Computed values

- hexagonal Sc2HfZn6 [#191], (10-10) slab, film 6.4 angstroms in thickness: HSE06 hybrid DFT workfunction 4.23 eV
- trigonal Ir2Rh [#164], (0001) slab, film 19.8 angstroms in thickness: DFT (PBEsol) workfunction 5.62 eV
- Y4ScSb5, thin film exposing the (100) face, ~14 Å slab cut parallel to the {310} planes of the cubic parent structure: rev-vdW-DF2 workfunction 4.35 eV
- tetragonal Ta7Nb [#139], (100) slab, film 4.6 angstroms in thickness: vdW-DF2 workfunction 4.80 eV
- tetragonal SrPt2GaGe [#129], (100) slab, film 8.6 angstroms in thickness: HSE06 hybrid DFT workfunction 3.58 eV
- Hf2ZrIrN [Cmcm], (110) surface, 9.3 Å film: DFT (PBEsol) workfunction 3.54 eV
- trigonal MgRh3In2 [#164], (10-10) slab, film 11.6 angstroms in thickness: DFT (PBEsol) workfunction 4.40 eV
- monoclinic Nb2Mo2CN3 [#10], (110) slab, film 5.1 angstroms in thickness: DFT (PBEsol) workfunction 3.77 eV
- orthorhombic Sc5Co2In4 [#55], (100) slab, film 7.5 angstroms in thickness: r2SCAN meta-GGA workfunction 3.71 eV
- orthorhombic SrAg2AlSe4 [#23], (001) slab, film 11.7 angstroms in thickness: DFT (PBEsol) workfunction 5.65 eV
- V [Im-3m], (111) surface, 7.7 Å film: r²SCAN+D3(BJ) workfunction 3.75 eV [experimental value: V (Im-3m): work function = 4.3 eV (bulk)]
- tetragonal magnesium silicide [#129], (100) slab, film 6.2 angstroms in thickness: BLYP workfunction 3.14 eV
- rhombohedral Ni2CuAl4 [#160], (11-20) slab, film 5.5 angstroms in thickness: r²SCAN+rVV10 workfunction 4.47 eV
- tetragonal Nb5Mo4 [#139], (110) slab, film 6.8 angstroms in thickness: r2SCAN meta-GGA workfunction 4.59 eV
- PdAu2Al6 [Immm], (001) surface, 6.3 Å film: HSEsol+SOC workfunction 4.60 eV
- LaY4Al2, thin film exposing the (11-20) face, thickness ≈ 8 Å, indices referred to the ordered cell: r2SCAN meta-GGA workfunction 3.40 eV